formula; symmetry; case; method; result; expt.
ordered Bi₂Te₁.₅Se₁.₅; Pmn2₁; no spin; r2SCAN+rVV10; "ρ_calc 7.57 g/cm³; E_coh 2.89 eV per atom"; -
Pb₂ThGe₂O₈; P3; -; DFT (r2SCAN); formation energy -2.15 eV per atom; -
Cs₄RaNp₃O₁₂; Amm2; -; r2SCAN+rVV10; "G 28 GPa; tensile modulus 73 GPa"; -
KAu₂As; R3̄m; -; HSEsol; "calculated Eg (direct) 1.65 eV; ρ_calc 6.35 g/cm³; formation energy ΔEcp relative to the most competing phases 53 meV per atom"; -
ScNiIrSi₃; I4/mmm; -; DFT (r2SCAN); "G 95.6 GPa; tensile modulus 241 GPa"; -
CsCuZn₂Se₃; Ama2; -; DFT-PBEsol; ρ_calc 5.57 g/cm³; -
MnSc2S4; Fd-3m; -; DFT-PBE; "ρ_calc 3.04 g/cm³; formation energy ΔEcp relative to the most competing phases 1 meV per atom; E_coh 5.04 eV per atom"; density = 3.03 g/cm³ (spinel, X-ray density, X-ray diffraction)
GdMgPt2; Fm-3m; -; DFT (r2SCAN); magnetic moment 1.80 μB per atom; -
Li₂Mn(O₂)(PO₄); P4₂/m; -; r2SCAN+U; volume 10.4 A^3/atom; -
CuAuTe4; P2/c; -; DFT (r2SCAN); volume 27.6 A^3/atom; -
CrO; P42/mmc; double counting: following, kelvin: 600; PBEsol+DMFT at 600 K, paramagnetic; "paramagnetic DFT+DMFT gap 1.3 eV; largest long-lived local moment along one axis in paramagnetic DMFT 3.8 Bohr magnetons; largest DMFT instantaneous on-site magnetic moment (z component) 3.87 Bohr magnetons"; -
CuAlS₂; R3m; -; DFT (r2SCAN); formation energy -0.85 eV per atom; -